DFT results

Crystal	Symmetry	System	Method	Remark	Result
intermetallic Gd3Au3Bi4	I-43d, #220	300 K	r2SCAN+rVV10	-	lattice thermal conductivity κL 1.3 W/m·K; lattice contribution to thermal conductivity in the isotopically pure limit 1.3 W/m·K; polycrystalline lattice thermal conductivity (100 nm grain size) 0.87 W/m·K; thermal diffusivity α (lattice only) 0.84 mm²/s; heat capacity at constant volume (Cv) 1.58 MJ/(m³ K); heat-capacity-weighted relative anharmonic linewidth (% of phonon frequency) 1.6
CuMn3Sn2S8	R3m	at 300 K	r2SCAN meta-GGA	metallic, and in good metals electrons carry most of the heat; the lattice part leaves out scattering by electrons, so may be too high	phonon thermal conductivity along the a axis 3.2 W/m·K; lattice thermal conductivity κl in the b direction 3.2 W/m·K; κL along c 3.6 W/m·K
lanthanum vanadium oxide (LaV3O9)	P2_1/m, #11	300 K	r2SCAN meta-GGA	-	lattice thermal conductivity κL 2.0 W/m·K; lattice contribution to thermal conductivity in the isotopically pure limit 2.0 W/m·K; polycrystalline lattice thermal conductivity (100 nm grain size) 1.8 W/m·K; thermal diffusivity α (lattice only) 0.88 mm²/s; heat capacity at constant volume (Cv) 2.27 MJ/(m³ K); heat-capacity-weighted relative anharmonic linewidth (% of phonon frequency) 2.9
calcium titanium oxide (Ca2TiO4)	Pnma, #62	300 K	r2SCAN meta-GGA	-	phonon thermal conductivity along the a axis 4.3 W/m·K; lattice thermal conductivity κl in the b direction 7.3 W/m·K; κL along c 7.5 W/m·K
calcium copper ruthenium oxide (Ca2CuRuO6)	P2_1/c, #14	300 K	r2SCAN meta-GGA	-	phonon thermal conductivity along the a axis 4.4 W/m·K; lattice thermal conductivity κl in the b direction 4.3 W/m·K; κL along c 4.7 W/m·K
cesium gold sulfide (CsAuS)	Cmcm, #63	300 K	r2SCAN+rVV10	-	phonon thermal conductivity along the a axis 1.4 W/m·K; lattice thermal conductivity κl in the b direction 0.68 W/m·K; κL along c 1.4 W/m·K
copper tantalum niobium sulfide (Cu6TaNbS8)	P-4m2, #115	600 K	r2SCAN meta-GGA	-	lattice thermal conductivity κL 1.9 W/m·K; lattice contribution to thermal conductivity in the isotopically pure limit 1.9 W/m·K; polycrystalline lattice thermal conductivity (100 nm grain size) 1.4 W/m·K; thermal diffusivity α (lattice only) 0.95 mm²/s; heat capacity at constant volume (Cv) 1.95 MJ/(m³ K); heat-capacity-weighted relative anharmonic linewidth (% of phonon frequency) 5.7
RuSi4P4	P1, #1	300 K	r2SCAN meta-GGA	-	lattice thermal conductivity κL 41 W/m·K; lattice contribution to thermal conductivity in the isotopically pure limit 43 W/m·K; polycrystalline lattice thermal conductivity (100 nm grain size) 15 W/m·K; thermal diffusivity α (lattice only) 21 mm²/s; heat capacity at constant volume (Cv) 1.98 MJ/(m³ K); heat-capacity-weighted relative anharmonic linewidth (% of phonon frequency) 0.27